First-principles data

WTiSiGe3 (Cm) by PET-OMAD-S (machine-learned potential) (remark: without LO-TO splitting) -> highest Γ-point phonon frequency 307 cm⁻¹